Calculated properties

Formula; System; Theory; Remark; Result
gas-phase reaction SnCl2(NH2)2 → SnCl(NH2)2 + Cl; -; PBE0-D3(BJ); -; "bond dissociation enthalpy at 298 K 362.5 kJ mol⁻¹; reaction entropy at 298 K and 1 bar 145 J/(mol K)"
gas-phase reaction ReBr5 → ReBr4 + Br; -; PBE0-D3(BJ); a ground state's spin is unsure; "bond dissociation enthalpy at 298 K 201.0 kJ mol⁻¹; reaction entropy at 298 K and 1 bar 147 J/(mol K)"
gas-phase reaction Cr(CO)5(NH3) → Cr(CO)4(NH3) + CO; -; ωB97M(2)//PBE0-D3(BJ); this method missed its lab check; bond dissociation enthalpy at 298 K 157.1 kJ mol⁻¹
gas-phase reaction Zn(NEtMe)2 → Zn(NEtMe) + NEtMe; -; r2SCAN-D4//PBE0-D3(BJ); not checked against measurements; bond dissociation enthalpy at 298 K 272.0 kJ mol⁻¹
the gas-phase reaction Ti(MeCp)(OH)3 → Ti(MeCp)(OH)2 + OH; -; r2SCAN-D4//PBE0-D3(BJ); not checked against measurements; bond dissociation enthalpy at 298 K 411.5 kJ mol⁻¹
gas-phase reaction GaMe2(nPr) → GaMe2 + nPr; -; PBE0-D3(BJ); not checked against measurements; "bond dissociation enthalpy at 298 K 287.6 kJ mol⁻¹; reaction entropy at 298 K and 1 bar 179 J/(mol K)"
gas-phase reaction Co(acac)(C2H4)2 → Co(acac)(C2H4) + C2H4; acac: acetylacetonato; r2SCAN-D4//PBE0-D3(BJ); "this method missed its lab check; a ground state's spin is unsure"; bond dissociation enthalpy at 298 K 70.4 kJ mol⁻¹
gas-phase reaction Si(OMe)3(iPr-amd) → Si(OMe)3 + iPr-amd; iPr-amd: N,N'-diisopropylacetamidinato; r2SCAN-D4//PBE0-D3(BJ); not checked against measurements; bond dissociation enthalpy at 298 K 388.2 kJ mol⁻¹